Simulation summary

wurtzite gallium(III) nitride, boron-nitrogen pair (B_{Ga}–N_{i}), charge +3, Cs symmetry, local vibrational mode: the 2nd highest of 13 by r2SCAN => ¹¹B→¹⁰B isotope shift of the harmonic frequency for the defect's B atom 38.7 cm-1
zinc blende cadmium telluride, cadmium divacancy (V_{Cd}–V_{Cd}), in the q = -2 charge state by r2SCAN (remark: such values missed their lab check, which had only other elements) => Te 3d E_B(defective) − E_B(pristine) in the initial-state picture for an atom 1.9 Å from the defect centre 0.10 eV, Te 3d ΔBE (initial state, defective minus perfect crystal, 2-atom average at 3.4 Å from the defect center) -1.05 eV, Te 3d ΔBE (initial state, defective minus perfect crystal, 2-atom average at 3.5 Å from the defect center) -1.02 eV, Cd 3d ΔBE (initial state, defective minus perfect crystal, 2-atom average at 3.9 Å from the defect center) -0.82 eV, Cd 3d ΔBE (initial state, defective minus perfect crystal, 2-atom average at 4.0 Å from the defect center) -0.43 eV, Te 3d E_B(defective) − E_B(pristine) in the initial-state picture for an atom 4.1 Å from the defect centre 0.12 eV
TiSi2O6 with an amorphous structure, one CH4 molecule, at one cell's bottleneck, in a ring of 3 Ti, 4 Si and 7 O atoms, centred 2.17 Å from the nearest atom of the undisturbed glass, closest contact H to O 2.09 Å by r2SCAN+rVV10 (remark: not checked against measurements; a learned potential made the glass) => E_TS − E_gas for permeation (TS: highest point of the easiest path through the glass, gas: free-gas reference state) 1.86 eV, zero-point energy correction to the permeation barrier 0.16 eV
low-cristobalite SiO2(101) (single-silanol coverage: 4.9 nm⁻²), band of the O-H stretch of weakly hydrogen-bonded OH bonded to Si (2 modes per cell) at the reacting site before the step Zn-O-H* + HfCl4 → Zn-O-HfCl3* + HCl (earlier: ZnMe2 binds at O-H and loses Me as CH4, then H2O replaces the grafted group's Me with OH, releasing CH4), A_cell = 1.6 nm² by PBEsol (remark: not checked against measurements) => absolute IR intensity A per cell (E-field perpendicular to the surface) 30 km/mol
zircon-type hafnium orthosilicate, hafnium-site titanium (Ti_{Hf}), charge +1, spin 1/2, about C1 symmetry, nucleus: O with 1 Si at 1.61 Å and 2 Hf at 2.11 to 2.26 Å, 2.62 Å from the atom with the most spin by DD-PBE0 on HSE06 geometries => a_iso(¹⁷O) -1.63 MHz, electron–nuclear dipolar coupling constant T for ¹⁷O (A∥ = A_iso + 2T) -5.56 MHz, oxygen-17 quadrupole coupling constant (QCC) -2.60 MHz, N↑ − N↓ in the atom's Voronoi cell 0.029 electrons
unpassivated clean GaAs(110) surface, reaction H2O(g) → OH* + H* (dissociative adsorption; OH goes to the Ga atom and H to the As atom) at two bonded surface atoms (bare Ga and bare As), lateral cell area of 1.35 nm² by ωB97M-V//r2SCAN+rVV10 (remark: r2SCAN+rVV10 missed its lab check on barriers) => activation barrier relative to the adsorbed state 1.71 eV, energy of the transition state above the separated reactants 0.78 eV, barrier for the reverse reaction 0.81 eV
a-Ga-Zn-O (cation ratio Ga:Zn = 1:5), Ga atom (bonded to 4 O; 2.61 Å from the defect) at an O vacancy (charge +2; the missing O was bonded to 1 Ga and 3 Zn; nearest metals Zn at 2.0 Å, Zn at 2.4 Å, Zn at 2.6 Å, Ga at 2.6 Å and Zn at 3.0 Å) by r2SCAN (remark: not checked against measurements; a learned potential made the glass; without the cell's charged background, about 0.2 eV higher per unit of positive charge; with the core hole its sign may differ) => initial-state chemical shift of the Ga 1s binding energy from its mean in the defect-free film -0.16 eV, change in the atom's initial-state Ga 1s binding energy on introducing the defect -0.12 eV
zinc blende ZnTe, zinc-site molybdenum (Mo_{Zn}), best-case growth conditions for incorporation, μ_Mo = 0 eV and μ_Zn = -0.56 eV with the elemental standard states as zero by r2SCAN+rVV10 with HSE06 band edges (remark: not checked against measurements) => defect formation energy at the valence band maximum (q = +2) 1.37 eV, defect formation energy at the valence band maximum (q = +1) 1.77 eV, defect formation energy at the valence band maximum (q = -1) 4.66 eV, defect formation energy at the valence band maximum (q = -2) 6.95 eV
ordered Ga0.875Al0.125As in F-43m, arsenic-site sulfur (S_{As}), ordered alloy, 16e site, 1 Al + 3 Ga neighbours at a mean 2.45 Å, most favourable growth conditions, Δμ_S = -1.84 eV and Δμ_As = -0.9 eV relative to the elements by r2SCAN with HSE06 band edges (remark: not checked against measurements) => defect formation energy at the valence band maximum (q = +1) -0.04 eV, defect formation energy at the valence band maximum (q = -1) 3.59 eV, formation energy (E_F = E_g/2) 0.70 eV
isolated Au adatom at the B-type step (triangular microfacet) on Hf(0001) by PBEsol => adatom energy at the step bottom relative to the terrace -0.305 eV
rutile titania, titanium-site cobalt (Co_{Ti}), charge +2, spin 3/2, about Cs symmetry, nucleus: Co with 6 O at 1.81 to 1.91 Å, part of the defect, 1.83 Å from the atom with the most spin by HSE06 (remark: a lower, rearranged state exists) => N↑ − N↓ in the atom's Voronoi cell 0.317 electrons, s-projected spin magnetization within the atom's PAW sphere -0.008 electrons, net p-electron spin within the atom's projector augmented-wave sphere -0.017 electrons, d-projected spin magnetization within the atom's PAW sphere 0.311 electrons
the aqueous oxidation of the Si-Si bond of Si(OH)3-Si(GeH3)3 (a cluster model of SiGe) by peracetic acid, 3 further explicit waters, etchant at 1 mol/L, multistep oxidation by ωB97M-V/SMD//B3LYP-D4 (remark: this method missed its lab check) => electronic energy change from the isolated reactants to the product complex -583.3 kJ mol⁻¹
α-aluminum oxide, carbon-copper pair (C_{O}–Cu_{i}), most stable geometry for each charge state by DD-r2SCAN (remark: not checked against measurements) => minimum eigenvalue of the elastic dipole tensor P(q = -1), electron chemical potential at the VBM (positive for a defect that expands the host) 28.7 eV, elastic dipole tensor, middle principal component, q = -1, E_F at VBM, positive if the defect expands the lattice 29.9 eV, P_max(q = -1, E_F = E_VBM), largest eigenvalue of the elastic dipole tensor (positive = expansion) 33.4 eV
gaseous Te(NH2)(NEt2), name: amido(diethylamido)tellurium by ωB97M-V//ωB97X-D3(BJ) => Te 5p contribution to the orbital from which the electron is removed in vertical ionisation 86 %, N 2p contribution to the orbital from which the electron is removed in vertical ionisation 7 %, root-mean-square orbital radius r_rms of the electron removed by vertical ionization 1.7 Å
bare (111)-oriented aluminum surface, ordered monolayer of the phosphonic acid C12H27O3P (R-PO(OH)2 → RPO3* + H2, R = dodecyl), surface density 4.15 molecules per nm², 2 in each cell by rev-vdW-DF2 (remark: this kind of calculation missed its lab check; such changes were mostly too negative; a thicker slab binds a little more weakly) => work function change upon coating -1.11 eV
a-HfO2 surface with an areal OH density of 6.7 × 10¹⁴ cm⁻², reaction O-ZrCl3* + H2O → O-ZrCl2(OH)* + HCl (co-reactant's ligand exchange; following O-H* + ZrCl4 → O-ZrCl3* + HCl; the grafted Zr is bonded to one O and one OH of the surface), lateral cell size 1.19 nm² by HSE06-D3(BJ)//r2SCAN+rVV10 (remark: r2SCAN+rVV10 missed its lab check on barriers; a higher saddle may lie on the way; one patch of a glass that a learned potential made; the barrier may be largely the molecule's release from another site; the saddle may be that of another motion) => energy barrier relative to the adsorbed reactants 1.13 eV, ΔE_TS (vs. separated reactants) 0.16 eV, activation barrier for the reverse reaction, starting from the adsorbed products 0.15 eV, overall energy barrier including desorption (largest rise from any state to a subsequent one) 1.42 eV
Si(111) covered by 1 ML H (one per top Si atom), etch step OH(g) → OH (on its neighbour Si and a further Si), with the surface's Si-Si parted (the first reaction of OH• near the Si-Si back bond of (*Si)2Si(OH)2; once the site has reacted with 1 H2O), A = 1.15 nm² per surface cell by HSE06-D3(BJ)//r2SCAN+rVV10 (remark: this method missed its lab check on barriers; a barrierless path may exist; a lower path may exist; another bond may react more easily; its electronic state is in doubt; semilocal DFT tends to lower or remove radicals' barriers) => forward barrier measured from an intermediate 0.34 eV, ΔE_TS (relative to the separated reactants) -1.62 eV, reverse activation energy from an intermediate 0.06 eV, overall barrier (largest rise from any state to a later one) 0.34 eV
reaction Al(CH3)2Cl(g) + Si2Cl6(g) → Al(SiCl3)(CH3)2(g) + SiCl4(g) by ωB97M-V//ωB97X-D3(BJ) (remark: not checked against measurements) => ΔH‡(298 K) relative to separated reactants on the singlet surface 134.6 kJ mol⁻¹
a-Ga-Zn-O (cation ratio Ga:Zn = 2:1), O atom (bonded to 2 Ga and 1 Zn; 3.34 Å from the defect) at an O vacancy (charge 0; the missing O was bonded to 2 Ga and 1 Zn; nearest metals Zn at 1.5 Å, Ga at 1.6 Å, Ga at 1.8 Å, Ga at 3.1 Å and Ga at 3.3 Å) by LAK on r2SCAN geometries (remark: such values missed their lab check; a learned potential made the glass) => ¹⁷O quadrupole coupling constant (C_Q) 4.34 MHz
reaction Ru(CH2CHCHCH2)(PhEt)* → Ru(cyclo[C(CHCH3)CHCHCHCHCH])(CH2CHCHCH2)* + H* on Ru(0001) precovered with 3.8 NH per nm², 1.59 nm² cell, PhEt: ethylbenzene by rev-vdW-DF2 (remark: this method missed its lab check on clean surfaces' barriers; a bond is so stretched that an adsorbate may be little more than its pieces) => E_TS − E_IS, with the adsorbed reactant as initial state 0.35 eV
one P atom on free-standing monolayer 1H-MoS2 with two S vacancies, one in each face and as close as they can be by r2SCAN+rVV10 (remark: barely checked against measurements) => binding energy at the most stable site (relative to the free atom, positive if bound) 4.58 eV, energy relative to an adatom on the pristine sheet, at its deepest site -3.79 eV
bare (111)-oriented platinum surface, F atom (in FN; bonded to N) of reacted NF3 (split into FN (on Pt) and 2 × F (on Pt)), areal coverage of 0.94 per square nanometer by PBEsol ΔSCF on r2SCAN+rVV10 geometries (remark: its lab check passed, but had no case like this; other products may be lower) => F 1s core-level binding energy (CLBE, Fermi-level reference, aligned to one measured peak) 684.93 eV
polar orthorhombic (Pca21) Hf0.5Zr0.5O2 with Y on 3.12% of the cation sites and P on 3.12% of the cation sites, stress-free, one quasi-random Hf15Zr15YPO64 cell, uniform polarization reversal with oxygen crossing the cation planes, through Pbcm by LDA (remark: the same calculation in r2SCAN+rVV10 missed its lab check; real films switch at far lower fields) => intrinsic coercive field from the maximum slope of the switching path, forward 32.3 MV/cm, E_c (intrinsic, max. path slope, backward) 35.4 MV/cm
an extra Ge atom in amorphous SiOₓ with x = 1.5, Fermi level at mid-gap by r2SCAN (remark: not checked against measurements; the glass is a bond-switching model; no lower charge was tried) => q of the most stable charge state 0.00 e
wurtzite AlN in P63mc, Zn on Al's site next to a vacancy of Al, in its lowest form at each charge by HSE06 (remark: the spin is unsure; not checked against measurements) => lowest principal elastic dipole moment at charge 0 (positive sign: defect expands the lattice) 11.8 eV, P_2 (q = 0), elastic dipole tensor eigenvalue with P_1 ≤ P_2 ≤ P_3 (positive for expansion) 13.6 eV, largest eigenvalue of the defect force-dipole tensor at charge 0 (positive when the defect expands the lattice) 14.0 eV
N transfer from adsorbed N2O to the surface, leaving adsorbed NO, on Ir(111) already bearing 1.9 MeCp ligands per square nanometer, lateral cell area: 1.61 nm² by harmonic transition-state theory on optB88-vdW//rev-vdW-DF2 (remark: the same calculation in rev-vdW-DF2 missed its lab check on clean surfaces' barriers; the barrier may be too high, as the path starts above the reactants' lowest state) => log10 of the forward rate constant in s⁻¹ at 200 °C 6.5, log10 of the forward rate constant in s⁻¹ at 300 °C 7.7, log10 of the forward rate constant in s⁻¹ at 400 °C 8.5, log10(k_rev/s⁻¹) at 300 °C, per site at unit coverages -0.5, common logarithm of the reaction probability per surface collision from the gas phase at 300 °C, layer blocking not included -1.0
Mn_2 cluster on a 1T-SnS2 monolayer, lowest-energy structure found, surface reactions included by r2SCAN+rVV10 (remark: an atom lies within the surface; it reacts with the surface, and a lower structure may well be missing) => shortest Mn-Mn distance in the cluster 2.63 Å, shortest adsorbate–S(surface) distance 2.26 Å, sum of the Bader charges of the cluster atoms 1.91 e, m_s of the cluster (Hirshfeld, net) 1.4 μ_B, metal–support adhesion energy of the whole cluster, with the free cluster held in its adsorbed shape (positive if bound) 6.14 eV
regular aluminum–oxygen bond near the interface of Al2O3 on germanium(001), 0.9 Å into the amorphous Al2O3 from interface 1, the upper (001) face of Ge against Al2O3, total charge 0, reaction: Al-O + HF → Al-F + H-O by RPBE (remark: one path at one site in one model; a route with other bond changes is lower; the end is hardly a minimum; not checked against measurements) => reverse energy barrier 0.00 eV
reaction Co(acac)2* → Co(CH3C(O)CHC(CH2)O)(acac)* + H* on Si-terminated CoSi2(111) precovered with 8.1 H per nm², 1.49 nm² cell, acac: acetylacetonate by harmonic transition-state theory on RPBE//rev-vdW-DF2 (remark: the layer has a lower arrangement that the search missed; may be too fast, as any rise to the separated fragments isn't counted; the reactant is unbound in this method, so this means little) => log10 of the forward rate constant in s⁻¹ at 200 °C 9.8, log10 of the forward rate constant in s⁻¹ at 300 °C 10.6, log10 of the forward rate constant in s⁻¹ at 400 °C 11.1
missing N atom near the interface of a SiO2 film on GaN(1-100), 1.7-Å depth into GaN relative to interface 1, bonded to 4 Ga atoms by HISS (remark: one site in one model; the defect moves or rebonds away from this site; its rebonding leaves an atom further out short of a bond; the same calculation in HSE06 missed its lab check) => effective correlation energy U for defect charge q = +1 4.03 eV
Ni in Fm-3m, B step (close-packed, with a triangular microfacet) on the (111) surface, unreconstructed, one layer high, from the vicinal (775) surface with terraces 13.4 Å wide by r2SCAN+rVV10 on rescaled PBEsol geometries (remark: such dipoles came out smaller than the few measured ones) => step dipole per period along the edge (positive values lower the work function) 0.175 D
unimolecular gas-phase decomposition of HfF4(OH2) to HfF4 + H2O by CCSD(T)//ωB97X-D3(BJ) (remark: not checked against measurements) => D_0 0.74 eV